First-principles data

Mg-doped m-Hf0.5Zr0.5O2 (P21/c), 3.12 cat% Mg, with 1.56% compensating O vacancies, clamped to the polar phase's (111) plane at +2% biaxial strain, in its own lowest orientation, one quasi-random Zr16Hf15MgO63 cell / DFT-r2SCAN (remark: not checked against measurements) / shortest axis of the pseudocubic unit cell 4.973 Å / middle pseudocubic lattice parameter 5.132 Å / longest pseudocubic lattice constant 5.328 Å